r2SCAN+D3(BJ) predicts that C2N2O (Cmce) has a strong-absorption edge at α = 10 × 10⁴ cm⁻¹ of 6.758 eV, a 589 nm reflectivity of 5.388 %, a n(589 nm) of 1.605, a 589 nm extinction coefficient of 0.000, a n(193 nm) of 2.099 and a 193 nm extinction coefficient of 0.079.
DSH predicts that BiZnMgSbN4 (Pc) (-1% isotropic strain within the (001) plane) has a strong-absorption edge at α = 10 × 10⁴ cm⁻¹ of 2.470 eV, a 589 nm reflectivity of 26.65 %, a n(589 nm) of 3.135, a 589 nm extinction coefficient of 0.001, a n(193 nm) of 2.189 and a 193 nm extinction coefficient of 1.494.
r2SCAN+D3(BJ) gives Ga3SbSe2Te4 (Pm) a strong-absorption edge at α = 10 × 10⁴ cm⁻¹ of 1.161 eV, a 589 nm reflectivity of 41.80 %, a n(589 nm) of 4.147, a n(193 nm) of 1.468 and a 193 nm extinction coefficient of 2.007.
HSE gives Sn2CaSrO6 (P4/mmm) a strong-absorption edge at α = 10 × 10⁴ cm⁻¹ of 5.522 eV, a 589 nm reflectivity of 9.427 %, a n(589 nm) of 1.886, a 589 nm extinction coefficient of 0.000, a n(193 nm) of 2.231 and a 193 nm extinction coefficient of 0.198.
r2SCAN+D3(BJ) predicts that AuC6F5 (Cmcm) has a strong-absorption edge at α = 10 × 10⁴ cm⁻¹ of 2.695 eV, a 589 nm reflectivity of 14.21 %, a n(589 nm) of 2.210, a 589 nm extinction coefficient of 0.000, a n(193 nm) of 1.183 and a 193 nm extinction coefficient of 0.503.
r²SCAN predicts that NaCuSe (Cmme) (-2% biaxial strain in the (001) plane) (remark: doubtful: it relaxed to a cell whose proportions differ from the given one's by over 8%) has a strong-absorption edge at α = 10 × 10⁴ cm⁻¹ of 3.201 eV, a 589 nm reflectivity of 16.99 %, a n(589 nm) of 2.402, a 589 nm extinction coefficient of 0.001, a n(193 nm) of 1.674 and a 193 nm extinction coefficient of 1.518.
HSE gives LiAg2Cl3 (Cmcm) a strong-absorption edge at α = 10 × 10⁴ cm⁻¹ of 4.952 eV, a 589 nm reflectivity of 10.47 %, a n(589 nm) of 1.957, a 589 nm extinction coefficient of 0.000, a n(193 nm) of 2.198 and a 193 nm extinction coefficient of 0.837.
HSE gives HfZn4GeO8 (C2/m) a strong-absorption edge at α = 10 × 10⁴ cm⁻¹ of 5.497 eV, a 589 nm reflectivity of 9.529 %, a n(589 nm) of 1.893, a 589 nm extinction coefficient of 0.000, a n(193 nm) of 2.197 and a 193 nm extinction coefficient of 0.237.
CAM-B3LYP gives B6As5Sb (Pm) a strong-absorption edge at α = 10 × 10⁴ cm⁻¹ of 6.527 eV, a 589 nm reflectivity of 19.57 %, a n(589 nm) of 2.587, a 589 nm extinction coefficient of 0.000, a n(193 nm) of 3.613 and a 193 nm extinction coefficient of 0.097.
evGW0@r2SCAN gives Na2Se5 (C2/m) (+1.5% shear strain between [001] and [010]) a strong-absorption edge at α = 10 × 10⁴ cm⁻¹ of 2.134 eV, a 589 nm reflectivity of 35.36 %, a n(589 nm) of 3.883, a 589 nm extinction coefficient of 0.430, a n(193 nm) of 1.469 and a 193 nm extinction coefficient of 1.480.
HSE gives tetragonal cesium tin bromide (in the CsPbBr3 lattice) a strong-absorption edge at α = 10 × 10⁴ cm⁻¹ of 2.593 eV, a 589 nm reflectivity of 16.88 %, a n(589 nm) of 2.352, a 589 nm extinction coefficient of 0.286, a n(193 nm) of 1.487 and a 193 nm extinction coefficient of 0.674.
BEEF-vdW predicts that CaSn2S3 (P-3m1) (at 4.5 GPa) has a strong-absorption edge at α = 10 × 10⁴ cm⁻¹ of 1.913 eV, a 589 nm reflectivity of 40.39 %, a n(589 nm) of 4.378, a 589 nm extinction coefficient of 0.676, a n(193 nm) of 1.101 and a 193 nm extinction coefficient of 2.000.